Relaxed structures from a DFT study of the gas-phase insertion Pt(CH3)2(CO)2 + SiF2 → Pt(SiF2CH3)(CH3)(CO)2

They can include metastable forms and fragments. Learned potentials proposed many of the starting structures.

A free molecule (4 C, 2 F, 6 H, 2 O, 1 Pt and 1 Si atoms, singlet), relaxed in ωB97X-D3(BJ):
16
pbc="F F F"
Pt 0.471 -0.558 -1.049
C -1.056 -1.403 0.124
H -0.591 -1.939 0.969
H -1.794 -0.704 0.541
H -1.621 -2.14 -0.468
C -0.068 1.304 1.947
H 0.986 1.147 2.225
H -0.664 0.491 2.385
H -0.402 2.26 2.381
Si -0.232 1.353 0.102
F -1.754 1.723 -0.263
F 0.6 2.654 -0.379
C 0.83 -2.403 -1.814
O 0.979 -3.456 -2.196
C 1.782 0.505 -1.986
O 2.533 1.165 -2.52

The reactants' complex (4 C, 2 F, 6 H, 2 O, 1 Pt and 1 Si atoms, singlet), relaxed in ωB97X-D3(BJ):
16
pbc="F F F"
Pt 0.408 -0.261 -0.233
C -0.911 -1.71 0.48
H -0.362 -2.348 1.192
H -1.336 -2.356 -0.303
H -1.742 -1.231 1.014
C 0.421 0.407 1.74
H -0.555 0.246 2.216
H 0.678 1.472 1.833
H 1.174 -0.181 2.293
C 0.333 -1.137 -2.009
O 0.259 -1.69 -2.992
C 1.802 1.087 -0.621
O 2.634 1.837 -0.769
F -0.881 1.554 -2.501
Si -1.356 1.497 -0.939
F -0.566 2.814 -0.401
